Calculated properties

r2SCAN+rVV10 gives HF-adsorbed a-InGaZnO4 (0.9 HF/nm², initially bare surface) (1.16 nm² cell) (remark: one patch of a glass that a learned potential made) an average Bader charge, before surface modification, on surface O atoms that receive 1 added H of -1.19 e, an average Bader charge on surface O atoms with 1 added H, after surface modification of -1.23 e, a mean length of the intact back bonds to Ga, In before the modification (surface O bonded to 1 H of the added atoms) of 1.888 Å and a mean length of the intact back bonds to Ga, In after the modification (surface O bonded to 1 H of the added atoms) of 2.033 Å.